With r2SCAN, we obtain for CaGaAl₂ (space group Pnma, No. 62) a plasma frequency of 3.19 eV, a rms Fermi velocity of 5.37 ×10⁵ m/s, a resistivity times mean free path of 28.3 ×10⁻¹⁶ Ω m², a lowest plasma frequency of 1.79 eV, a highest plasma frequency of 4.73 eV and a resistivity times mean free path along best axis of 14.0 ×10⁻¹⁶ Ω m². With r2SCAN, we obtain for Cs₃NaMg₂Pb₂ (space group Pm, No. 6) a formation energy of -0.20 eV/atom. Calculations on ScZr₂Cu₄Si₄ (space group Immm, No. 71) with r2SCAN yield a resistivity times mean free path along worst axis of 32.9 ×10⁻¹⁶ Ω m². With r2SCAN, we obtain for CaLaPd₈B₂ (space group P6/mmm, No. 191) an electrons per atom (filled shells, B 2p) of 2.4 and a band centre from the Fermi level (filled shells, B 2p) of -4.67 eV. With r2SCAN, we obtain for Zr₅Au₃ (space group P4/mmm, No. 123) (remark: metallic, and in good metals electrons carry most of the heat) a bulk over shear modulus of 3.30, a longitudinal sound speed of 4.16 km/s, a transverse sound speed of 1.93 km/s, a mean sound speed of 2.18 km/s, a Debye temperature of 236 K and a minimum lattice thermal conductivity of 0.59 W/(m K). Calculations on Ta₅W₄Ru (space group P4/mmm, No. 123) with r2SCAN yield an elastic constant (C11) of 407 GPa, an elastic constant (C12) of 209 GPa, an elastic constant (C13) of 177 GPa, an elastic constant (C33) of 430 GPa, an elastic constant (C44) of 81.6 GPa and an elastic constant (C66) of 83.4 GPa. With r2SCAN shifted to the HSE06 gap, we obtain for Li₄TiOsO₆ (space group C2, No. 5) a refractive index at 589 nm (at 36° from c) of 2.15, a refractive index at 589 nm (at 20° from a) of 2.44 and a refractive index at 589 nm (at 11° from b) of 2.65. With r2SCAN, we obtain for La₅Si₃N (space group I4/mcm, No. 140) a states at the Fermi level of 0.62 per eV per atom. With r2SCAN, we obtain for LaPd₂CuGa₂ (space group Cmmm, No. 65) an absorption of a small sphere in water (400 to 700 nm) of 23 μm²/μm³ and an absorption of a small sphere in water (700 to 1350 nm) of 5.8 μm²/μm³. With r2SCAN, we obtain for Sr2PdGa3Al4 (space group P-4m2) a field gradient Vzz (Sr) of -2.17 ×10²¹ V/m², a field gradient's asymmetry (Sr) of 0.29, a quadrupole coupling size (Sr) of 16.0 MHz, a highest NQR line (Sr) of 2.65 MHz, a field gradient Vzz (Pd) of -2.95 ×10²¹ V/m² and a field gradient's asymmetry (Pd) of 0.00. Calculations on YPdP (space group Pnma, No. 62) with r2SCAN yield a formation energy of -1.38 eV/atom. Calculations on TiNi₃ (space group P6₃/mmc, No. 194) with r2SCAN yield a permittivity at 633 nm (ε1) of 13 and a permittivity at 633 nm (ε2) of 45. Calculations on SbO2F (space group C2/c) with r2SCAN yield a mean Bader basin volume (Sb) of 8.9 Å³, a mean Bader basin volume (O) of 14.2 Å³ and a mean Bader basin volume (F) of 13.0 Å³. With r2SCAN+U, we obtain for CoVO4 (space group Cmcm) an elastic constant (C44) of 98.1 GPa, an elastic constant (C55) of 63.4 GPa and an elastic constant (C66) of 66.3 GPa. Calculations on YTa₂Fe₃ (space group P4/mmm, No. 123) with r2SCAN yield an electrons per atom (filled shells, Y 4d) of 2.3, a band centre from the Fermi level (filled shells, Y 4d) of -1.67 eV, an electrons per atom (filled shells, Ta 5d) of 4.1, a band centre from the Fermi level (filled shells, Ta 5d) of -2.59 eV, an electrons per atom (filled shells, Fe 3d) of 6.9 and a band centre from the Fermi level (filled shells, Fe 3d) of -1.71 eV. With r2SCAN, we obtain for BaMg₂Si (space group P4/nmm, No. 129) a states at the Fermi level of 0.22 per eV per atom.